Simulation summary

- S at the bcc Mo Σ19 (116)[1-10] symmetric tilt boundary, 0.61 nm² per solute atom: r²SCAN (remark: not checked against measurements) energy change on moving the solute from a substitutional site in bulk Mo to the free-surface site where cleavage leaves it -4.57 eV
- F at the Mo/TiN coincidence phase boundary, (110) plane of Mo against the N-terminated (111) plane of TiN, one impurity atom per 0.98 nm², near-coincidence match of 14:13 surface cells, in-plane rotation 0.8°, misfit accommodated by straining TiN 0.2% and -2.7%: r²SCAN (remark: not checked against measurements; an idealized interface, with no sites tried inside the TiN; the fracture surfaces are metastable) free-surface segregation energy of a solute from a substitutional site in bulk Mo to the Mo fracture surface (negative if bound) -5.87 eV
- Co at the Mo(110)/TaN(0001) coincidence interface with Ta-terminated WC-type TaN, one impurity atom per 1.05 nm², near-coincidence match of 15:14 surface cells, in-plane rotation 0.4°, misfit accommodated by straining TaN 1.4% and -0.7%: r²SCAN (remark: not checked against measurements; an idealized interface, with no sites tried inside the TaN; the host has moments that may be an artifact) free-surface segregation energy of a solute from a substitutional site in bulk Mo to the Mo fracture surface (negative if bound) -0.49 eV